First-principles data

Crystal, Symmetry, Method, Formation enthalpy [eV/atom]
NbMo2Al, P42/mmc, r²SCAN+rVV10, -0.25
monoclinic InTaO4, -, r²SCAN+rVV10, -2.68
hexagonal CaRhGeH, P-6m2, r2SCAN, -0.60
tetragonal ThCuAsO, P4/nmm, r2SCAN, -2.11